First-principles data

crystal, symmetry, case, functional, electron affinity [eV], experiment
B1 barium monosulfide, -, "(001)-oriented surface, 19.3-Å-thick slab", HSE06@PBE, 1.9, "BaS (cubic, Fm-3m): electron affinity 0.84 eV (800 K)"
NaKSe, F-43m, "(110)-oriented surface, 7.7-Å-thick slab", PBE+D3(BJ), 1.7, -